First-principles data

Formula  Case  Functional  Remark  Result
monoclinic (P21/c) HfO2 with In on 12.5% of the cation sites and Nb on 12.5% of the cation sites  stress-free, one quasi-random Hf24In4Nb4O64 cell  PBEsol  -  direction-averaged clamped-strain static permittivity 20.1; lowest principal static dielectric constant at constant strain 16.2; ε2^S (static, ε1^S ≤ ε2^S ≤ ε3^S, principal values) 21.2; largest principal static relative permittivity ε^S 22.9
polar orthorhombic (Pca21) HfO2 with Y on 12.5% of the cation sites and F on 6.25% of the anion sites  stress-free, one quasi-random Hf28Y4O60F4 cell  r2SCAN  -  direction-averaged clamped-strain static permittivity 20.7; static dielectric constant along the long a axis at fixed strain 18.8; constant-strain static dielectric constant, b-axis component 21.6; ε33^S (static, polar axis c) 21.6
Hf0.5Zr0.5O2:Ga,Sc (P21/c monoclinic), Ga on 6.25% and Sc on 6.25% of cation sites, compensating vacancies on 3.12% of O sites  σ = 0, single SQS configuration, Hf14Zr14Ga2Sc2O62  HSE06  -  direction-averaged clamped-strain static permittivity 18.1; lowest principal static dielectric constant at constant strain 15.7; ε2^S (static, ε1^S ≤ ε2^S ≤ ε3^S, principal values) 18.4; largest principal static relative permittivity ε^S 20.2
perovskite-phase SrTiO3 with 1 magnesium and 2 tantalum co-substituted for titanium in every 8 formula units  lowest-energy config. found, stress = 0, SG P4, pseudocubic a ≤ b ≤ c, single domain, 0 K, const. strain  LDA  the same calculation in r2SCAN+rVV10 missed its lab check; the cell is polar, so this may be a frozen ferroelectric's response; omits the quantum motion that keeps real SrTiO3 non-polar  mean static relative permittivity 203; a-axis static dielectric constant 277; εb(0) 277; static dielectric constant along c 53.7
tetragonal (P42/nmc) Hf0.5Zr0.5O2 with Cd on 3.12% of the cation sites and compensating vacancies on 1.56% of the O sites  stress-free, one quasi-random Zr16Hf15CdO63 cell  r2SCAN  the same calculation in r2SCAN+rVV10 missed its lab check  direction-averaged clamped-strain static permittivity 67.1; lowest principal static dielectric constant at constant strain 19.4; ε2^S (static, ε1^S ≤ ε2^S ≤ ε3^S, principal values) 83.8; largest principal static relative permittivity ε^S 98.0
HfO2:Y,Si (P21/c monoclinic), Y on 6.25% and Si on 3.12% of cation sites, compensating vacancies on 1.56% of O sites  σ = 0, single SQS configuration, Hf29Y2SiO63  PBEsol  -  direction-averaged clamped-strain static permittivity 18.1; lowest principal static dielectric constant at constant strain 15.4; ε2^S (static, ε1^S ≤ ε2^S ≤ ε3^S, principal values) 18.1; largest principal static relative permittivity ε^S 20.7
tetragonal (P42/nmc) ZrO2:Ba with Ba at a cation-site fraction of 3.12% and compensating V_O at an O-site fraction of 1.56%  film constrained in plane to the (001) net of the polar phase, biaxially strained by -2%, own lowest-energy orientation, alloy modeled by one Zr31BaO63 SQS  LDA  the same calculation in r2SCAN+rVV10 missed its lab check  direction-averaged clamped-strain static permittivity 43.2; total (electronic + ionic) out-of-plane dielectric constant at fixed strain, with the fourfold axis normal to the film 22.7; lowest principal static dielectric constant at constant strain 22.7; ε2^S (static, ε1^S ≤ ε2^S ≤ ε3^S, principal values) 49.6; largest principal static relative permittivity ε^S 57.3
Gd/Ta co-substituted Pca2₁ Hf0.5Zr0.5O2 (Gd on 3.12% of cation sites, Ta on 3.12% of cation sites)  σ = 0, single SQS configuration, Hf15Zr15GdTaO64  HSE06  -  direction-averaged clamped-strain static permittivity 23.2; static dielectric constant along the long a axis at fixed strain 20.0; constant-strain static dielectric constant, b-axis component 25.2; ε33^S (static, polar axis c) 24.3